First-principles data

When a Si atom (bonded to 2 H and I, and to N of the surface) of intact adsorbed SiH2I2 on Si3N4 (amorphous, 4.3 NH2 + 4.3 NH per nm²) (coverage 0.86 per nm²) is calculated with r2SCAN ΔSCF on r2SCAN+rVV10 geometries (remark: not checked against measurements; one small patch, and a learned potential made the glass; the surface is metastable, as it has a lower form; partly dissociated, with a bond stretched by over 18%), the Si 2p3/2 core-level shift (CLS) referenced to Si with 2 H and 2 I neighbors in the free SiH2I2 molecule is -2.85 eV, the initial-state contribution to the Si 2p3/2 core-level shift relative to Si bonded to 2 H and 2 I in gas-phase SiH2I2 is -1.68 eV and the final-state contribution to the Si 2p3/2 core-level shift relative to Si bonded to 2 H and 2 I in gas-phase SiH2I2 is -1.17 eV.
We ran r2SCAN ΔSCF on r2SCAN+rVV10 geometries on a Si atom (in a molecule with no bond to the surface; bonded to 3 Cl and Si; one of 2 alike) of intact adsorbed Si2Cl6 on amorphous SiO2 surface with OH at an areal density of 4.1 nm⁻² (coverage 0.69 per nm²) (remark: not checked against measurements; one small patch, and a learned potential made the glass; the surface is metastable, as it has a lower form) and found that its ΔBE(Si 2p3/2) vs. Si bonded to 3 Cl and Si in Si2Cl6(g) is -0.55 eV, its initial-state Si 2p3/2 binding energy shift with respect to Si bound to 3 Cl and another Si in gaseous Si2Cl6 is 0.10 eV and its core-hole screening contribution to the Si 2p3/2 binding energy shift with respect to Si bound to 3 Cl and another Si in gaseous Si2Cl6 is -0.65 eV.
When a Si atom (bonded to 4 F, and to 2 O of the surface) of intact adsorbed SiF4 on amorphous HfO2 surface with OH at an areal density of 6.7 nm⁻² (coverage 0.84 per nm²) is calculated with HSE06 ΔSCF on r2SCAN+rVV10 geometries (remark: not checked against measurements; one small patch, and a learned potential made the glass), the ΔEB(Si 2p3/2) relative to Si bound to 4 F in SiF4(g) is -3.91 eV.
When a Si atom (bonded to 3 C and Cl) of intact adsorbed SiMe3Cl on bare α-Al2O3(0001) (coverage 0.73 per nm²) is calculated with HSE06 ΔSCF on r2SCAN+rVV10 geometries (remark: not checked against measurements; at best metastable, as a reacted form is lower), the Si 2p3/2 photoelectron line shift in binding energy, with Si coordinated to 3 C and one Cl in TMCS vapor set to zero is 0.14 eV.
We ran RPBE ΔSCF on r2SCAN+rVV10 geometries on a Si atom (bonded to N and 3 C) of intact adsorbed SiMe3(NMe2) on p(2×2)-O/Ir(111) (0.25 ML, fcc hollow) (coverage 0.98 per nm²) (remark: not checked against measurements; at best metastable, as a reacted form is lower; the hole is probably overscreened in this small cell) and found that its core-level Si 2p3/2 binding-energy shift (relative to Si bonded to N and 3 C in gaseous SiMe3(NMe2), after adding the adsorbate-free surface's work function) is 0.16 eV.